First-principles data

Task: estimate the r2SCAN result for the V_O + 2H defect close to the Al2O3/GaN(0001) interface (1.1 Å into amorphous Al2O3 from interface 1 (Ga face, (0001), of GaN)) (remark: one site in one model; this method missed its lab check).
Answer: Ga-H bond distance, charge state +2 1.637 angstrom, harmonic ν(Ga-H) at charge state +2 1592 cm⁻¹, anharmonic Ga–H stretching frequency, charge state +2 1541 cm⁻¹, harmonic vibrational frequency of the Ga-D stretch, charge +2 1134 cm⁻¹ and anharmonic Ga-D stretching frequency, charge state +2 1108 cm⁻¹

Q: What does PBE0-D3(BJ)/SMD//B3LYP-D4 give for the cluster-model (Si10, H-capped, (111)-like) corner Si(OH)-Si bond under oxidation by H2O2 with HF in aqueous solution (3 additional explicit waters, 1 M preassociated etchant, alternative (not the lowest) path, multistep oxidation) (remark: this method missed its lab check)?
A: The overall free-energy barrier ΔG‡ (25 °C, largest climb from the reactants or any earlier minimum) is 98.2 kJ/mol.

Q: What does HISS give for Li substituting for Al (LiAl) in AlN (spin state with total moment 1 μB for defect charge -1 and 0 μB for defect charge -2) (remark: such values missed their lab check)?
A: The FWHM at 0 K of the luminescence from electron capture by a centre of charge -1 is 0.65 eV and the free-to-bound emission linewidth at 0 K (hole capture in charge state -2) is 0.60 eV.

Q: What does r²SCAN+rVV10 give for the reaction In-O-H* + ZnEt2 → In-O-ZnEt* + C2H6 (next cycle's ligand exchange; following O-H* + InMe3 → O-InMe2* + CH4 and then O-InMe2* + H2O → O-InMe(OH)* + CH4 and then O-InMe(OH)* + H2O → O-In(OH)2* + CH4; the grafted In is bonded to one O and one OH of the surface) on α-cristobalite SiO2(101) surface with 4.9 single silanol groups/nm² (in-plane supercell area of 1.63 nm²) (remark: other bonds change too; the starting surface has a lower form)?
A: The ε_HOMO of the product slab relative to the vacuum level after removal of any volatile product is -5.97 eV, the lowest unoccupied orbital energy of the slab on the vacuum scale after the step, once any gaseous product has left is -2.86 eV and the post-step minus pre-step surface dipole moment per cell (outward positive, any released gas excluded) is 0.03 e Å.

Q: What does harmonic transition-state theory on RPBE//rev-vdW-DF2 give for the hydrogenation of hfac* by HCOOH* to hfacH* and HCOO* on Rh(100) (Hhfac: hexafluoroacetylacetone (enol), hfac: hexafluoroacetylacetonate) (remark: a lower minimum lies just before the saddle)?
A: The log10 of the forward rate coefficient in s⁻¹ per surface site at 200 °C, for unit coverages of the reactants is 11.2, the log10 of the forward rate coefficient in s⁻¹ per surface site at 300 °C, for unit coverages of the reactants is 11.3 and the log10 of the forward rate coefficient in s⁻¹ per surface site at 400 °C, for unit coverages of the reactants is 11.3.

Task: estimate the r²SCAN ΔSCF on r²SCAN+rVV10 geometries result for a C atom (in C9H23HfN3; bonded to H, N and C) of the adsorbed product of the step O-Hf(NEtMe)3* + O → O-Hf(NEtMe)2(NMeCHMe)* + OH (earlier: Hf(NEtMe)4 binds at O-H and loses NEtMe as HNEtMe) on monoclinic HfO2(-111) hydroxylated to 2.3 bridged and 2.3 terminal OH groups/nm² (surface coverage 0.76 nm⁻²) (remark: its lab check passed, but had no case like this; the product may have lower forms; about the mean of a spin-split line).
Answer: C 1s core-level binding energy (CLBE, from the surface's pre-adsorption vacuum level, aligned to one measured peak) 289.49 eV

Q: What does optB86b-vdW on r²SCAN geometries give for Zr diffusion via vacancies in hexagonal Pd2Si [P-62m] (replacing palladium, with a palladium-site vacancy as its partner) (remark: not checked against measurements; activation energies built on it missed their lab check)?
A: The migration barrier within the (001) plane is 1.51 eV, the upper bound on the migration barrier for three-dimensional diffusion is 2.01 eV and the energy of the highest solute–vacancy exchange transition state above the lowest-energy solute–vacancy pair is 1.51 eV.

Q: What does rev-vdW-DF2 give for outward diffusion of O at the N-terminated ε-TaN(10-11) surface (the most weakly bound atom of an adsorbed layer of 4.8 O atoms/nm² (4 per cell), with the others left on the surface, from its most stable site up to 2.15 Å deep to that on the surface) (remark: not checked against measurements; metastable, as a structure with another adatom moved lies lower; the saddle leads to a state with a displaced host atom; the saddle leads to a state with another adatom moved; not the effective barrier, as the route passes a lower minimum that would trap the atom)?
A: The energy of the saddle point relative to the starting site, without zero-point energy is 1.73 eV.

Task: estimate the r2SCAN result for an O atom (neighbours Ga at 1.91 Å (which has 3 O), Zn at 2.00 Å (4 O), Zn at 2.00 Å (4 O), Zn at 2.17 Å (4 O); 2.48 Å from the defect) at an O vacancy (charge 0; the missing O was bonded to 1 Ga and 3 Zn; nearest metals Ga at 1.4 Å, Zn at 1.7 Å, Zn at 2.0 Å, Zn at 2.3 Å and Zn at 3.4 Å) in amorphous Ga-Zn-O with Ga:Zn = 1:5 (remark: such values missed their lab check; a learned potential made the glass).
Answer: nuclear quadrupole coupling constant C_Q of ¹⁷O -3.23 MHz and electric field gradient asymmetry parameter 0.69

Task: estimate the RPBE//r²SCAN+rVV10 result for the reaction I* + H* → HI(g) (recombinative desorption) at two top atoms that face each other across a trough (Ge-I and Ge-H) on otherwise H-covered Ge(110) (1.36 nm² cell) (remark: not checked against measurements).
Answer: reaction energy ΔEr to the isolated products 1.92 eV

Task: estimate the r2SCAN result for an O atom (bonded to 3 Ga and 1 Zn; 3.00 Å from the defect) at interstitial H (charge -1; as a hydroxyl; nearest metals Zn at 2.3 Å, Ga at 2.4 Å, Ga at 2.5 Å, Ga at 2.7 Å and Ga at 2.8 Å) in amorphous Ga-Zn-O with Ga:Zn = 2:1 (remark: not checked against measurements; a learned potential made the glass; metals trap two of the electrons; includes a lasting rearrangement of the glass; without the cell's charged background, about 0.2 eV higher per unit of positive charge; with the core hole its sign may differ).
Answer: initial-state O 1s core-level binding energy shift relative to the O average in the defect-free film 0.58 eV and O 1s binding energy shift without final-state effects, relative to the same atom in the absence of the defect 0.15 eV

Task: estimate the harmonic transition-state theory on optB88-vdW//rev-vdW-DF2 result for the reaction Ir(EtCp)(cod)* → Ir(cyclo[CCH2CH2CHCHCH2CH2CH])(EtCp)* + H* on Ir(211) precovered with 7.7 O per nm² (1.82 nm² cell, cod: 1,5-cyclooctadiene) (remark: the same calculation in rev-vdW-DF2 missed its lab check on clean surfaces' barriers; the barrier may be too high, as the path starts above the reactants' lowest state; may be too fast, as any rise to the separated fragments isn't counted).
Answer: log10 k_fwd (s⁻¹) at 200 °C -8.7, log10 k_fwd (s⁻¹) at 300 °C -4.8 and log10 k_fwd (s⁻¹) at 400 °C -2.1

Task: estimate the LAK on r²SCAN geometries result for an O atom (of a hydroxyl; neighbours Ga at 1.98 Å (which has 5 O), Ga at 2.01 Å (5 O); H at 0.970 Å; 0.97 Å from the defect) at interstitial H (charge -1; as a hydroxyl; nearest metals Ga at 2.4 Å, Ga at 2.5 Å, Ga at 2.8 Å, Ga at 3.0 Å and Ga at 3.0 Å) in Ga2O3 (amorphous) (remark: such values missed their lab check; a learned potential made the glass; metals trap two of the electrons; includes a lasting rearrangement of the glass; the sign means little, as η is near 1).
Answer: nuclear quadrupole coupling constant C_Q of ¹⁷O 6.74 MHz and electric field gradient asymmetry parameter 0.98

Task: estimate the r²SCAN+rVV10 result for the reaction HBr(g) → HBr(surface, split or whole) on (11-20) face of 4H-SiC, initially bare, after adsorbing 0.9 HBr per square nanometre (surface area of 1.07 nm² per cell) (remark: this method missed its lab check on metals).
Answer: mean energy of reaction for building up this coverage from zero -3.42 eV

Q: What does r²SCAN+rVV10 give for an O atom (bonded to Mo, and to Si of the surface) of intact adsorbed MoOCl4 on Si(100)-(2×1), with one H on each dimer atom (coverage 0.85 per nm²) (remark: partly dissociated, with a bond stretched by over 18%; at best metastable, as a reacted form is lower; a bond of the surface opens)?
A: The bond length d(O-Mo) is 1.90 angstrom, the adsorbate–substrate bond distance d(O–Si) is 1.67 angstrom and the vertical distance above the highest heavy atom of the adsorbate-free surface is 1.8 angstrom.

Q: What does HISS give for In_Al near the a-Al2O3/bixbyite In2O3(001) interface (z = 1.7 Å into a-Al2O3 (z = 0 at interface 1), bonding neighbors: 4 O) (remark: one site in one model; shallow levels aren't counted)?
A: The thermodynamically stable charge state for all Fermi levels in the gap of bixbyite In2O3 is 0.00 e.

Task: estimate the optB88-vdW//rev-vdW-DF2 result for the reaction Al(CH3)3* → Al(CH3)2* + CH3* on Al/Sc-terminated Al3Sc(111) precovered with 2.5 acac per nm² (2.03 nm² cell, acac: acetylacetonate) (remark: the same calculation in rev-vdW-DF2 missed its lab check on clean surfaces' barriers; the layer rearranges into a higher form than its reference, and a lower one may exist; it binds differently on the clean surface; the clean surface's cell may differ in width).
Answer: difference in gas-referenced transition-state energy between the covered and clean surfaces (covered − clean) 0.49 eV

Task: estimate the HSE06 on r²SCAN geometries result for cleavage on the (0001) plane of ZnS [P63mc] (wurtzite structure, with a stepped cut in a cell of 7.62 × 7.62 Å at 60°) (remark: not checked against measurements; may depend on the slab's thickness).
Answer: Griffith work of fracture after relaxation (both fracture surfaces together, lowest-energy structure identified by r2SCAN) 1.392 J m-2

Q: What does LAK on r²SCAN geometries give for a Zn atom (bonded to 5 O; 3.02 Å from the defect) at interstitial H (charge -1; as a hydroxyl; nearest metals Zn at 2.5 Å, Zn at 2.6 Å, Zn at 2.6 Å, In at 2.7 Å and In at 2.7 Å) in amorphous In-Zn-O with In:Zn = 1:2 (remark: such values missed their lab check; a learned potential made the glass; it may ionize in a larger cell; metals trap two of the electrons, and in HSE06 such forms are almost never as stable as charge +1; includes a lasting rearrangement of the glass)?
A: The ⁶⁷Zn C_Q is 12.4 MHz.

Q: What does PBEsol ΔSCF on r²SCAN+rVV10 geometries give for a Mo atom (bonded to 6 C, and to Pd of the surface) of intact adsorbed Mo(CO)6 on clean Pd(111) surface (surface coverage 0.95 nm⁻²) (remark: its lab check passed, but had no case like this; its calibration, in a metal, may not carry over; at best metastable, as a reacted form is lower; less sure for a transition metal in a compound)?
A: The Mo 3d5/2 BE (vs. EF, one-point calibration to experiment) is 227.78 eV.

Task: estimate the r2SCAN result for an ordered alloy with Sb on 1 of 8 P sites in InP [F-43m] (neutral In8P7Sb cell of symmetry F-43m, in shear on (111) along [11-2], other stresses relaxed).
Answer: relative volume change at 21% shear strain -1.4 %, relative volume change at 24.5% shear strain -2.0 %, relative volume change at 28% shear strain -2.7 %, relative volume change at 29.8% shear strain -3.1 %, relative volume change at 31.5% shear strain -3.6 % and relative volume change at 33.2% shear strain -4.3 %

Task: estimate the r²SCAN molecular dynamics result for one impact of a neutral 25 eV Ar atom on rearranged form of amorphous Al2O3 with F (incident along the normal, on a line that passes 0.41 Å from Al 1.6 Å below the top and 1.94 Å from O 0.8 Å below the top, slab at 0 K, depths below the host's highest atom, negative above it) (remark: one trajectory, not a mean; a learned potential made the glass).
Answer: increase in potential energy at t = 1.2 fs -0.05 eV, increase in potential energy at t = 7.1 fs 0.01 eV, increase in potential energy at t = 13 fs 0.68 eV, increase in potential energy at t = 19 fs 4.02 eV, increase in potential energy at t = 25.4 fs 13.69 eV and increase in potential energy at t = 28.3 fs 13.57 eV

Q: What does optB88-vdW//rev-vdW-DF2 give for the SiH2Cl2* → SiH2Cl* + Cl* step on a RhSi(011) surface (MnP type, b < a < c) terminated by Si and precovered with 12.6 Si atoms per nm² (in-plane cell area 1.58 nm²) (remark: the same calculation in rev-vdW-DF2 missed its lab check on clean surfaces' barriers; the search may have missed a lower arrangement of the layer)?
A: The ETS − EIS, with the adsorbed reactant as initial state is 0.55 eV and the transition-state energy relative to the gas-phase reactant is 0.04 eV.

Task: estimate the ωB97M-V//PBE0-D3(BJ) result for the gas-phase reaction RuH2(PF3)4 → RuH2(PF3)3 + PF3 (remark: this method missed its lab check).
Answer: Gibbs free energy of reaction at 700 K and 1 bar 51 kJ/mol

Task: estimate the G0W0@ωB97X-D3(BJ)//ωB97X-D3(BJ) result for gaseous COBr2 (name: carbonyl bromide).
Answer: IE of occupied level 7, numbered from the top with degenerate levels merged 16.7 eV, IE of occupied level 8, numbered from the top with degenerate levels merged 16.8 eV and IE of occupied level 9, numbered from the top with degenerate levels merged 19.2 eV

Task: estimate the HSE06 on r²SCAN geometries result for an O atom (bonded to 2 In and 1 Ga; 1.56 Å from the defect) at interstitial H (charge -1; as a hydroxyl; nearest metals Ga at 2.7 Å, Ga at 2.7 Å, In at 2.8 Å, In at 2.8 Å and Ga at 3.2 Å) in amorphous In-Ga-O with In:Ga = 3:1 (remark: such values missed their lab check; a learned potential made the glass; metals trap two of the electrons, and in HSE06 such forms are almost never as stable as charge +1; includes a lasting rearrangement of the glass).
Answer: nuclear quadrupole coupling constant C_Q of ¹⁷O 4.76 MHz

Q: What does rev-vdW-DF2 give for an adsorbate layer of CH3O on Ni2Al3(10-11) with Al termination (in-plane cell area 1.21 nm²) (remark: not checked against measurements; the surface itself rearranges)?
A: The adlayer formation energy per adsorbate at 8.3 nm⁻², from CH4(g), H2O(g) and H2(g) is -0.41 eV, the adlayer formation energy per adsorbate at 9.1 nm⁻², from CH4(g), H2O(g) and H2(g) is -0.34 eV and the adlayer formation energy per adsorbate at 10.8 nm⁻², from CH4(g), H2O(g) and H2(g) is -0.15 eV.

Task: estimate the HSE06 on r²SCAN geometries result for an O atom (bonded to 2 In and 1 Ga; 3.93 Å from the defect) at interstitial H (charge -1; as H on metal; nearest metals In at 1.8 Å, In at 2.0 Å, Zn at 2.5 Å, Zn at 2.7 Å and In at 2.9 Å) in amorphous In-Ga-Zn-O (In:Ga:Zn = 5:1:3) (remark: such values missed their lab check; a learned potential made the glass; usually not the lowest form at this charge).
Answer: nuclear quadrupole coupling constant C_Q of ¹⁷O 4.15 MHz

Task: estimate the PBE0-D3(BJ)/SMD//B3LYP-D4 result for Sn-O bond breaking by H3PO4(aq) in SnO2 modeled as a Sn(OH)3-OSn(OH)3 cluster (1 more explicit water molecule(s), etchant 1 M, mechanism in which the metal first takes up the new group) (remark: this method missed its lab check; rough, as its top isn't a saddle; the metal has fewer neighbors than in many solids, so may react far more easily than its film; the metal may hold too few waters; ωB97M-V's barriers on metals are below measured ones; forms with a further bridge, which can be much lower, were left out).
Answer: largest free energy barrier at 25 °C measured from the reactants or any preceding on- or off-pathway minimum 38.1 kJ/mol and common logarithm of the transition-state theory (TST) rate per bond per second in 1 molar etchant at 25 °C 6.1

Q: What does transition-state theory on r²SCAN+rVV10 give for the reaction As-Se + HCl → As-Cl + H-Se of one molecule with one As-Se bond in amorphous phase of As2Se3 (at one 2.4 Å bond picked as typical, with the attacked As bonded to 3 Se, and the leaving Se to 1 Se and 1 As at an angle of 97° to the bond) (remark: not checked against measurements; a learned potential made the glass; other bonds change too; the highest of 2 saddles; includes a lasting rearrangement of the glass; no tunnelling or back reaction)?
A: The common logarithm of the rate per bond in s⁻¹ at sorption equilibrium with 1 bar of gas at 400 °C is -0.7 and the common logarithm of the rate per bond in s⁻¹ at sorption equilibrium with 1 bar of gas at 900 °C is 2.3.

Q: What does r2SCAN give for Ni diffusion via vacancies in cubic Mo3Si [Pm-3n] (replacing molybdenum, with a molybdenum-site vacancy as its partner)?
A: The q_Bader(Ni) at the transition state is -0.53 e, the transition-state nickel magnetic moment is 0 Bohr magnetons, the saddle-point relaxation volume is -7.2 Å3, the minimum Ni-Si distance at the transition state is 2.37 angstrom and the minimum Ni-Mo distance at the transition state is 2.45 angstrom.

Q: What does rev-vdW-DF2 give for the band of the bend of OH bonded to Ga and Si (the higher in wavenumber of 2 such; one mode per cell) at the reacting site after the step O-SiH2(NHtBu)* + H2O → O-SiH2(OH)* + tBuNH2 (earlier: SiH2(NHtBu)2 binds at O-H and loses NHtBu as tBuNH2) on amorphous InGaZnO4 slab bearing 6.9 OH per square nanometer of surface (in-plane cell area of 1.2 nm²) (remark: not checked against measurements; one small patch, and a learned potential made the glass; the product may have lower forms)?
A: The infrared intensity I⊥ (per cell, field perpendicular to the surface plane) is 24 km/mol.